Calculated properties

According to r²SCAN+rVV10, K2InP2S7 in C2/m has a theoretical least direct gap slope with log volume of -0.49 eV and a hydrostatic bulk modulus of 19.3 GPa.
At the DFT (r2SCAN) level, Ge$_{2}$PtTi$_{2}$ in C2/m shows a plasma frequency of 2.27 eV, a rms Fermi velocity of 2.52 ×10⁵ m/s, a resistivity times mean free path of 26.7 ×10⁻¹⁶ Ω m², a lowest plasma frequency of 2.04 eV, a highest plasma frequency of 2.60 eV and a resistivity times mean free path along best axis of 22.3 ×10⁻¹⁶ Ω m².
At the DFT (r2SCAN) level, CrMn$_{2}$Ni$_{9}$ in P4/mmm shows a colour CIELAB (L*) of 84, a colour CIELAB (a*) of -4, a colour CIELAB (b*) of 1 and a colour CIELAB (C*) of 4.
According to r²SCAN+rVV10, SbSe$_{2}$SnTe in P2$_{1}$/m has a states at the Fermi level of 0.33 per eV per atom.
At the r²SCAN shifted to the HSE06 gap level, ordered Na$_{2}$Se$_{0.5}$S$_{0.5}$ in P4/mmm shows a refractive index at long wavelengths of 1.86, an electronic permittivity of 3.47, a refractive index at 589 nm of 1.95, a birefringence at long wavelengths of 0.002, a birefringence at 589 nm of 0.003 and a Abbe number of 13.
According to DFT (r2SCAN), CmFeC$_{2}$ in Amm2 has a resistivity times mean free path along worst axis of 280 ×10⁻¹⁶ Ω m².
At the r²SCAN+rVV10 level, PbScInCl6 in P312 shows a distance to the next valence band of 0.98 eV.
At the DFT (r2SCAN) level, InLa$_{4}$Ni in C2/c shows a theoretical band gap of 0.00 eV.
At the r²SCAN+rVV10 level, As$_{4}$Cd$_{2}$Cs$_{2}$U in C2/m shows an energy above hull of 72 meV/atom, a cohesive energy of 3.09 eV/atom, a density of 6.31 g/cm³ and a formation energy with spin-orbit coupling of -0.613 eV/atom.
At the DFT (r2SCAN) level, CsVOF4 in Pnma shows a mean Bader charge (Cs) of 0.96 e, a mean Bader charge (V) of 2.46 e, a mean Bader charge (O) of -0.74 e and a mean Bader charge (F) of -0.67 e.
At the r²SCAN+rVV10 level, Ag$_{2}$Br$_{4}$K in C2/c shows a states at the Fermi level per eV per atom of its element (Ag 4d) of 0.72 and a states at the Fermi level per eV per atom of its element (Br 4p) of 0.81.
According to DFT (r2SCAN), Rh$_{4}$Sn$_{3}$Y$_{2}$ in Cmce has a volume of 19.5 Å³ per atom.
According to DFT (r2SCAN), Si$_{23}$Sn in Pm$\bar{3}$n has a bulk modulus of 83 GPa.
According to DFT (r2SCAN), Ca$_{2}$Pd$_{2}$Si in Fdd2 has a width of hyperbolic range of 0.00 eV and a mean interband ε2 from 800 to 2500 nm of 38.
At the DFT (r2SCAN) level, CuGa$_{5}$Ir$_{6}$ in Cmmm shows an elastic constant (C11) of 392 GPa, an elastic constant (C12) of 170 GPa, an elastic constant (C13) of 195 GPa, an elastic constant (C22) of 388 GPa, an elastic constant (C23) of 190 GPa and an elastic constant (C33) of 363 GPa.
At the DFT (r2SCAN) level, Ag$_{4}$Ba$_{3}$Ga$_{4}$ in Immm shows a formation energy of -0.31 eV per atom.